Calculated properties

r2SCAN+D3(BJ) run on Al1 Mg2 S8 Ti3 [No. 166], neutral magnesium-on-titanium antisite defect, 28-atom host supercell finished: average DOS within approximately ±0.4 eV of the Fermi level = 0.317 states/eV per atom, DOS spin polarization near EF = 91.63 %, total spin moment per cell = 4 μ_B, maximum local spin moment = 0.741 μ_B
GGA-PBEsol run on Ga1 Ni1 Ru2 Sc4 [No. 166] finished: average DOS within approximately ±0.4 eV of the Fermi level = 0.547 states/eV per atom
HSE run on Cu2RhSe4 [P2/m], Cl substituting for Se (next to 2 Cu and 2 Rh), 1 in 16 finished: average DOS within approximately ±0.4 eV of the Fermi level = 0.270 states/eV per atom
SOGGA run on Rh2Co2Hg2AlGa [P-4m2] finished: average DOS within approximately ±0.4 eV of the Fermi level = 0.896 states/eV per atom, DOS spin polarization near EF = -19.25 %, maximum local spin moment = 0.256 μ_B
HISS run on Ba4 Cu1 Pd1 Zn2 [No. 187], substitutional lithium on the zinc site (next to 3 Pd), 1 out of 8 finished: average DOS within approximately ±0.4 eV of the Fermi level = 0.721 states/eV per atom
GGA-PBEsol run on Au4 Ca1 Mg1 Y2 [No. 166], substitutional titanium on the calcium site, 1 out of 4 finished: average DOS within approximately ±0.4 eV of the Fermi level = 0.588 states/eV per atom
GGA-PBEsol run on LaNi3GaB [P-31m], neutral Ga vacancy, 36-atom cell finished: average DOS within approximately ±0.4 eV of the Fermi level = 0.574 states/eV per atom
r²SCAN run on Al2 Fe2 Ir2 Mn1 Ti1 [No. 115] (remark: doubtful) finished: average DOS within approximately ±0.4 eV of the Fermi level = 0.515 states/eV per atom, DOS spin polarization near EF = -29.31 %, maximum local spin moment = 3.609 μ_B